Computed values

InAl4P5 [#160] by HSE06 => theoretical smallest direct gap 2.830 eV
Li2TlAsI6 [#148], +2% [0001] uniaxial strain by GW (G₀W₀@PBE) => theoretical smallest direct gap 3.051 eV
Cd6BeS7 [#160] by HSE06 => theoretical smallest direct gap 2.306 eV
sphalerite-type CdSe, -1.5% [110] uniaxial strain by LDA => theoretical smallest direct gap 0.323 eV [measured: unstrained CdSe (sphalerite, F-43m): band gap 1.7 eV (300 K, direct)]
InGaAl2Sb4 [#115] by HSE06 => theoretical smallest direct gap 1.198 eV
In3Al2P4Sb [Imm2], on the lattice of In3Al2As4Sb by PBEsol (remark: doubtful: the gap is so narrow that the bands may be crossed or inverted) => theoretical smallest direct gap 0.211 eV
BiAsSe3 [#160], at p = 3 GPa by vdW-DF3-opt1 => theoretical smallest direct gap 0.295 eV
ScInAl2N4 [#10] by r2SCAN => theoretical smallest direct gap 2.337 eV
Ca3WO6 [P21/c], +1.2% biaxial strain in the (100) plane by HSE06 => theoretical smallest direct gap 4.968 eV, energy relative to the unstrained cell 2.814 meV/atom, mean in-plane stress, positive in tension 2.885 GPa
palmierite-type Sr3V2O8, +3% biaxial (10-10) strain at constant perpendicular cell length by vdW-DF-cx => theoretical smallest direct gap 3.731 eV [measured: unstrained Sr3V2O8 (rhombohedral, R-3m): optical gap 3.85 eV (fundamental absorption boundary, optical absorption)]
LaHS2 [#11], -3% [100] uniaxial strain by HSE06 => theoretical smallest direct gap 3.455 eV, energy relative to the unstrained cell 3.922 meV/atom, uniaxial stress, positive in tension -1.830 GPa
In2AlPSb2 [#8], at p = 4 GPa by HSE06 => theoretical smallest direct gap 1.270 eV
Cd2ZnSeTe2 [#44] by MN15-L => theoretical smallest direct gap 1.075 eV
Zn4SSe3 [#215], at p = 4 GPa by HSE06 => theoretical smallest direct gap 2.829 eV
Sr2ScBiO6 [R-3] by HSE06 => theoretical smallest direct gap 3.966 eV
MgCdTe2 [#160], -3% [0001] uniaxial strain, lateral dimensions fixed by HSE06 => theoretical smallest direct gap 2.192 eV, energy relative to the unstrained cell 6.511 meV/atom, uniaxial stress, positive in tension -1.950 GPa